HSE06-D3(BJ)//r²SCAN+rVV10 gives the reaction O-H* + RuCpEt(CO)2 → O-RuEt(CO)2* + CpH (RuCpEt(CO)2 = dicarbonyl(cyclopentadienyl)(ethyl)ruthenium) on non-crystalline Al2O3 with 7.2 surface OH groups per square nanometer (simulation cell cross-section 1.11 nm²) (remark: r2SCAN+rVV10 missed its lab check on barriers; a higher saddle may lie on the way; includes a surface proton's move; one patch of a glass that a learned potential made; the slab has a lower form) an activation barrier (from the adsorbed state) of 1.42 eV.